AlGaB₂AsP₃ (Pm, #6) by DFT (PBEsol) (remark: doubtful) -> mean high-frequency relative permittivity 10.65, long-wavelength index of refraction (isotropic average) 3.263